DFT-r2SCAN predicts that monoclinic AlB$_3$N$_3$As [No. 8] has a mean distance between the arsenic site and the 3 closest atoms of 2.003 Å.